Within PBEsol0, Nb₂Sc₂Sr₃BaO₁₂ [P4mm, #99] (remark: doubtful: it includes the strain energy of another functional's geometry) is found to have an energy of mixing from Ba2ScNbO6 and Sr2ScNbO6 in the P4/mmm structure of 1.090 meV/atom.